Calculated properties

| crystal | space group | system | functional | remark | average change in phosphorus 2p binding energy from its perfect-crystal value for 4 atoms 2.4 Å from the defect center (initial-state approximation) [eV] | average change in indium 3d binding energy from its perfect-crystal value for 12 atoms 4.2 Å from the defect center (initial-state approximation) [eV] |
|---|---|---|---|---|---|---|
| cubic InP | F-43m, No. 216 | Ta<sub>In</sub>, in the q = +2 charge state | r2SCAN | such values missed their lab check, which had only other elements; one k-point can split like atoms by about 0.3 eV | 0.63 | 0.62 |